Calculations on a Zn atom (bonded to 4 O; 3.98 Å from the defect) at interstitial H (charge -1; as H on metal; nearest metals Zn at 1.7 Å, Zn at 1.9 Å, Ga at 2.4 Å, Ga at 3.2 Å and Zn at 3.3 Å) in gallium zinc oxide (amorphous, 1 Ga per 1 Zn) with HSE06 on r2SCAN geometries (remark: such values missed their lab check; a learned potential made the glass; usually not the lowest form at this charge) yield a ⁶⁷Zn NMR quadrupolar coupling parameter C_Q of 5.3 MHz.
Calculations on a Zn atom (with a share of the trapped electrons; neighbours O at 1.93, 2.02 and 2.24 Å; nearest metal Zn at 2.42 Å; 3.48 Å from the defect) at interstitial H (charge -1; as a hydroxyl; nearest metals In at 2.7 Å, In at 2.8 Å, Ga at 3.2 Å, In at 3.5 Å and Zn at 3.5 Å) in amorphous InGaZnO4 (cooled at 270 K/ps) with LAK on r2SCAN geometries (remark: such values missed their lab check; a learned potential made the glass; it may ionize in a larger cell; metals trap two of the electrons, and in HSE06 such forms are almost never as stable as charge +1) yield a ⁶⁷Zn NMR quadrupolar coupling parameter C_Q of 25.6 MHz and an asymmetry parameter η of the electric field gradient tensor of 0.64.
With r2SCAN with semicore states, we obtain for a Zn atom (bonded to 5 O at 1.90 to 2.40 Å) in gallium zinc oxide (amorphous, 1 Ga per 2 Zn) (undefected host, quenched structure no. 1) (remark: such values missed their lab check; a learned potential made the glass) a ⁶⁷Zn NMR quadrupolar coupling parameter C_Q of -23.0 MHz.
Calculations on a Zn atom (bonded to 4 O; 3.34 Å from the defect) at an O vacancy (charge 0; the missing O was bonded to 1 Ga and 2 Zn; nearest metals Ga at 1.6 Å, Zn at 1.6 Å, Zn at 2.8 Å, Zn at 3.0 Å and Zn at 3.3 Å) in amorphous multicomponent oxide with In, Ga and Zn cations in a mole ratio of 2:1:1 with HSE06 on r2SCAN geometries (remark: such values missed their lab check; a learned potential made the glass) yield a ⁶⁷Zn NMR quadrupolar coupling parameter C_Q of 9.7 MHz.
With LAK on r2SCAN geometries, we obtain for a Zn atom (bonded to 4 O; 3.44 Å from the defect) at an O vacancy holding one H (charge -1; as H on metal; the missing O was bonded to 4 Zn; nearest metals Zn at 1.4 Å, Zn at 1.6 Å, Zn at 1.8 Å, Zn at 2.2 Å and Zn at 3.6 Å) in amorphous Ga-Zn oxide (Ga:Zn = 1:5) (remark: such values missed their lab check; a learned potential made the glass; metals trap two of the electrons, and in HSE06 such forms are almost never as stable as charge +1) a ⁶⁷Zn NMR quadrupolar coupling parameter C_Q of -13.7 MHz.
Calculations on a Zn atom (bonded to 4 O; 1.94 Å from the defect) at an O vacancy (charge +2; the missing O was bonded to 2 In, 1 Ga and 1 Zn; nearest metals Zn at 1.9 Å, In at 2.3 Å, In at 2.5 Å, Ga at 2.5 Å and Ga at 3.6 Å) in amorphous multicomponent oxide with In, Ga and Zn cations in a mole ratio of 10:1:1 with DFT (r2SCAN) (remark: such values missed their lab check; a learned potential made the glass) yield a ⁶⁷Zn NMR quadrupolar coupling parameter C_Q of 26.2 MHz and an asymmetry parameter η of the electric field gradient tensor of 0.18.
Calculations on a Zn atom (neighbours O at 1.91, 1.94, 2.06 and 2.10 Å; nearest metal Zn at 2.77 Å; 3.77 Å from the defect) at interstitial H (charge +1; as a hydroxyl; nearest metals Ga at 2.5 Å, Ga at 2.5 Å, In at 2.6 Å, Ga at 2.9 Å and Ga at 3.3 Å) in amorphous multicomponent oxide with In, Ga and Zn cations in a mole ratio of 1:2:1 with LAK on r2SCAN geometries (remark: such values missed their lab check; a learned potential made the glass) yield a ⁶⁷Zn NMR quadrupolar coupling parameter C_Q of -30.5 MHz and an asymmetry parameter η of the electric field gradient tensor of 0.70.
Calculations on a Zn atom (bonded to 4 O; 2.61 Å from the defect) at interstitial H (charge -1; as a hydroxyl; nearest metals Zn at 2.0 Å, Zn at 2.2 Å, Zn at 2.6 Å, In at 2.6 Å and Zn at 2.7 Å) in indium zinc oxide (amorphous, 1 In per 3 Zn) with DFT (r2SCAN) (remark: such values missed their lab check; a learned potential made the glass; it may ionize in a larger cell; metals trap two of the electrons, and in HSE06 such forms are almost never as stable as charge +1) yield a ⁶⁷Zn NMR quadrupolar coupling parameter C_Q of 27.1 MHz and an asymmetry parameter η of the electric field gradient tensor of 0.53.
With LAK on r2SCAN geometries, we obtain for a Zn atom (bonded to 4 O at 1.90 to 2.08 Å) in indium zinc oxide (amorphous, 2 In per 1 Zn) (undefected host, quenched structure no. 2) (remark: such values missed their lab check; a learned potential made the glass; the sign means little, as η is near 1) a ⁶⁷Zn NMR quadrupolar coupling parameter C_Q of 24.7 MHz.
With HSE06 on r2SCAN geometries, we obtain for a Zn atom (bonded to 4 O; 3.07 Å from the defect) at an O vacancy holding one H (charge +1; as H on metal; the missing O was bonded to 1 In and 3 Zn; nearest metals Zn at 1.9 Å, Zn at 2.0 Å, In at 2.4 Å, Zn at 2.8 Å and Zn at 3.1 Å) in indium zinc oxide (amorphous, 1 In per 5 Zn) (remark: such values missed their lab check; a learned potential made the glass) a ⁶⁷Zn NMR quadrupolar coupling parameter C_Q of 19.6 MHz.
Calculations on a Zn atom (bonded to 4 O; 2.68 Å from the defect) at interstitial H (charge -1; as a hydroxyl; nearest metals In at 2.5 Å, Zn at 2.7 Å, In at 2.7 Å, In at 2.8 Å and In at 3.1 Å) in amorphous multicomponent oxide with In, Ga and Zn cations in a mole ratio of 3:1:1 with HSE06 on r2SCAN geometries (remark: such values missed their lab check; a learned potential made the glass; it may ionize in a larger cell; metals trap two of the electrons, and in HSE06 such forms are almost never as stable as charge +1; includes a lasting rearrangement of the glass) yield a ⁶⁷Zn NMR quadrupolar coupling parameter C_Q of 20.9 MHz.
With DFT (r2SCAN), we obtain for a Zn atom (with a share of the trapped electrons; neighbours O at 1.99, 2.06 and 2.14 Å; nearest metal Zn at 2.50 Å; 1.78 Å from the defect) at an O vacancy (charge 0; the missing O was bonded to 1 In, 1 Ga and 2 Zn; nearest metals Zn at 1.6 Å, Ga at 1.8 Å, Zn at 1.8 Å, In at 2.9 Å and Zn at 3.4 Å) in amorphous In-Ga-Zn oxide (In:Ga:Zn = 2:1:2) (remark: such values missed their lab check; a learned potential made the glass) a ⁶⁷Zn NMR quadrupolar coupling parameter C_Q of 20.7 MHz and an asymmetry parameter η of the electric field gradient tensor of 0.39.
Calculations on a Zn atom (bonded to 4 O; 3.06 Å from the defect) at an O vacancy holding one H (charge -1; as H on metal; the missing O was bonded to 1 In and 2 Ga; nearest metals Ga at 1.8 Å, Ga at 2.0 Å, Ga at 2.8 Å, In at 3.0 Å and Zn at 3.3 Å) in amorphous multicomponent oxide with In, Ga and Zn cations in a mole ratio of 1:3:2 with DFT (r2SCAN) (remark: such values missed their lab check; a learned potential made the glass; metals trap two of the electrons, and in HSE06 such forms are almost never as stable as charge +1; includes a lasting rearrangement of the glass) yield a ⁶⁷Zn NMR quadrupolar coupling parameter C_Q of 19.9 MHz and an asymmetry parameter η of the electric field gradient tensor of 0.31.
With DFT (r2SCAN), we obtain for a Zn atom (bonded to 4 O at 1.88 to 2.08 Å) in amorphous multicomponent oxide with In, Ga and Zn cations in a mole ratio of 1:1:4 (undefected host, quenched structure no. 3) (remark: such values missed their lab check; a learned potential made the glass) a ⁶⁷Zn NMR quadrupolar coupling parameter C_Q of -24.5 MHz and an asymmetry parameter η of the electric field gradient tensor of 0.65.
Calculations on a Zn atom (bonded to 4 O; to 3 O without the defect; 2.93 Å from the defect) at an O vacancy (charge +2; the missing O was bonded to 2 In, 1 Ga and 1 Zn; nearest metals In at 2.2 Å, Ga at 2.3 Å, In at 2.3 Å, Zn at 2.9 Å and Zn at 3.4 Å) in amorphous In-Ga-Zn oxide (In:Ga:Zn = 2:1:3) with LAK on r2SCAN geometries (remark: such values missed their lab check; a learned potential made the glass; includes a lasting rearrangement of the glass) yield a ⁶⁷Zn NMR quadrupolar coupling parameter C_Q of -28.3 MHz.
With DFT (r2SCAN), we obtain for a Zn atom (bonded to 5 O; 3.65 Å from the defect) at interstitial H (charge +1; as a hydroxyl; nearest metals Ga at 2.4 Å, Ga at 2.4 Å, In at 2.9 Å, In at 3.1 Å and Ga at 3.1 Å) in amorphous multicomponent oxide with In, Ga and Zn cations in a mole ratio of 2:2:1 (remark: such values missed their lab check; a learned potential made the glass) a ⁶⁷Zn NMR quadrupolar coupling parameter C_Q of 21.9 MHz and an asymmetry parameter η of the electric field gradient tensor of 0.32.
With DFT (r2SCAN), we obtain for a Zn atom (bonded to 4 O; 2.36 Å from the defect) at an O vacancy holding one H (charge -1; as H on metal; the missing O was bonded to 2 In, 1 Ga and 1 Zn; nearest metals Ga at 2.1 Å, In at 2.1 Å, Zn at 2.4 Å, In at 2.5 Å and In at 3.6 Å) in amorphous multicomponent oxide with In, Ga and Zn cations in a mole ratio of 3:2:1 (remark: such values missed their lab check; a learned potential made the glass; metals trap two of the electrons, and in HSE06 such forms are almost never as stable as charge +1; includes a lasting rearrangement of the glass) a ⁶⁷Zn NMR quadrupolar coupling parameter C_Q of 18.3 MHz and an asymmetry parameter η of the electric field gradient tensor of 0.69.
With DFT (r2SCAN), we obtain for a Zn atom (bonded to 4 O; 3.55 Å from the defect) at interstitial H (charge +1; as a hydroxyl; nearest metals Zn at 2.4 Å, In at 2.5 Å, Zn at 2.6 Å, In at 2.6 Å and In at 2.7 Å) in indium zinc oxide (amorphous, 1 In per 1 Zn) (remark: such values missed their lab check; a learned potential made the glass) a ⁶⁷Zn NMR quadrupolar coupling parameter C_Q of -14.6 MHz and an asymmetry parameter η of the electric field gradient tensor of 0.51.
Calculations on a Zn atom (bonded to 5 O; 3.94 Å from the defect) at an O vacancy holding one H (charge -1; as H on metal; the missing O was bonded to 1 In, 1 Ga and 2 Zn; nearest metals Zn at 1.6 Å, In at 2.0 Å, In at 2.2 Å, Zn at 2.3 Å and Ga at 3.0 Å) in amorphous In-Ga-Zn oxide (In:Ga:Zn = 4:2:3) with LAK on r2SCAN geometries (remark: such values missed their lab check; a learned potential made the glass; it may ionize in a larger cell; metals trap two of the electrons, and in HSE06 such forms are almost never as stable as charge +1) yield a ⁶⁷Zn NMR quadrupolar coupling parameter C_Q of 13.9 MHz.
With HSE06 on r2SCAN geometries, we obtain for a Zn atom (bonded to 4 O; to 5 O without the defect; 3.64 Å from the defect) at an O vacancy holding two H (charge 0; as two H on metals; the missing O was bonded to 2 In and 1 Ga; nearest metals Ga at 1.8 Å, In at 2.1 Å, Zn at 3.0 Å, In at 3.2 Å and Zn at 3.4 Å) in amorphous In-Ga-Zn oxide (In:Ga:Zn = 5:1:6) (remark: such values missed their lab check; a learned potential made the glass; includes a lasting rearrangement of the glass) a ⁶⁷Zn NMR quadrupolar coupling parameter C_Q of 19.1 MHz.
With LAK on r2SCAN geometries, we obtain for a Zn atom (bonded to 4 O; to 5 O without the defect; 2.50 Å from the defect) at an O vacancy (charge +2; the missing O was bonded to 2 In and 2 Zn; nearest metals In at 2.4 Å, Zn at 2.5 Å, Zn at 2.5 Å, In at 2.7 Å and Zn at 3.0 Å) in amorphous multicomponent oxide with In, Ga and Zn cations in a mole ratio of 5:1:3 (remark: such values missed their lab check; a learned potential made the glass) a ⁶⁷Zn NMR quadrupolar coupling parameter C_Q of 38.1 MHz.
With DFT (r2SCAN), we obtain for a Zn atom (bonded to 4 O; 2.95 Å from the defect) at an O vacancy holding two H (charge 0; as two H on metals; the missing O was bonded to 2 In and 2 Zn; nearest metals Zn at 1.8 Å, In at 2.2 Å, In at 2.4 Å, Zn at 3.0 Å and Ga at 3.4 Å) in amorphous In-Ga-Zn oxide (In:Ga:Zn = 1:1:2) (remark: such values missed their lab check; a learned potential made the glass) a ⁶⁷Zn NMR quadrupolar coupling parameter C_Q of 38.1 MHz and an asymmetry parameter η of the electric field gradient tensor of 0.24.
With LAK on r2SCAN geometries, we obtain for a Zn atom (bonded to 4 O; 3.14 Å from the defect) at an O vacancy (charge +2; the missing O was bonded to 1 Ga and 2 Zn; nearest metals Ga at 1.9 Å, Zn at 2.9 Å, Ga at 2.9 Å, Zn at 3.0 Å and Zn at 3.1 Å) in gallium zinc oxide (amorphous, 2 Ga per 1 Zn) (remark: such values missed their lab check; a learned potential made the glass; the sign means little, as η is near 1) a ⁶⁷Zn NMR quadrupolar coupling parameter C_Q of -35.5 MHz.